Computed values

| Compound | Theory | Remark | Migration barrier of the pair of substitutional F and a vacancy on Al sites [eV] | Migration barrier of the interstitial F [eV] |
|---|---|---|---|---|
| F lattice diffusion in face-centred cubic Al | r²SCAN | this method missed its lab check | 1.01 | 0.57 |